Calculated properties

We ran PBEsol on hexagonal MoCrAlC in P6₃mc, hexagonal and found that its ΔH_f is -0.2 eV per atom.